Calculated properties

Compound, Space group, Method, Remark, Formation energy [eV/atom]
ordered InP₀.₂₅As₀.₇₅, Pm, LDA, -, -0.2
Ti₂PdAgAl₂, P6̄m2, HSE06, doubtful: it includes the strain energy of another functional's geometry, -0.4
ScSeO₃Cl, P2₁/m, r²SCAN, -, -2.1
chalcopyrite AuInTe₂, -, HSE06, -, -0.3
Ag2PbSe2Te, Cmc21, PET-OMat-S (machine-learned potential), -, -0.1
HfZr₂RuN₄, I4/mmm, RPA@r²SCAN, -, -1.3
HgTeSeS, C2/m, rVV10, -, -0.1
ZrMoCo₄, F4̄3m, LDA, doubtful: it includes the strain energy of another functional's geometry, -0.2